DFT results

YPt3B (P4mm), (001) surface, ending in 2 Pt over B by r²SCAN -> work function φ 5.3 eV
L12 Al₃Li (100), top layer half a layer of LiAl, then 2 Al by r²SCAN -> work function φ 3.9 eV